Calculated properties

With PBEsol+D3, we obtain for cesium rubidium gold antimonide (CsRb₂Au₃Sb₂) (space group R3̄m) a calculated band gap of 1.10 eV.
Calculations on Mg₂GeZnO₄ (space group Pmm2) with RS-DDH yield a calculated band gap of 2.79 eV.
Calculations on AgCu₂AsO₄ (space group I4̄2m) with HISS (remark: doubtful: it relaxed to a cell whose proportions differ from the given one's by over 8%) yield a calculated band gap of 1.51 eV.
Calculations on Sn₇Ge₆PbSi₂ (space group Pm) with optB88-vdW yield a calculated band gap of 0.00 eV.
In experiments on NiS2 (pyrite, Pa-3), the band gap is 0.3 eV. Calculations on nickel sulfide (NiS₂) (space group P3̄m1) with LDA yield a calculated band gap of 0.00 eV.
Calculations on ScRhPtSn (space group I-4m2) with HSE06 yield a calculated band gap of 0.00 eV.
Calculations on barium magnesium calcium selenide (Ba₂MgCaSe₄) (space group P2/m) with MN15-L yield a calculated band gap of 2.01 eV.
With PBEsol, we obtain for MgCuTe2 (space group Amm2) a calculated band gap of 0.00 eV.
With revTPSS, we obtain for lithium strontium arsenide (LiSrAs) (space group P6₃/mmc) a calculated band gap of 1.24 eV.
When CdF2 (Fm-3m) is measured, the band gap is 8.0 eV (approximate). With evGW@r2SCAN, we obtain for fluorite CdF₂ a calculated band gap of 6.91 eV.
With WC, we obtain for aluminum selenide (Al₂Se₅) (space group I4/m) a calculated band gap of 1.61 eV.
With SCAN, we obtain for LiAlTe2 (space group I-42d) a calculated band gap of 2.71 eV.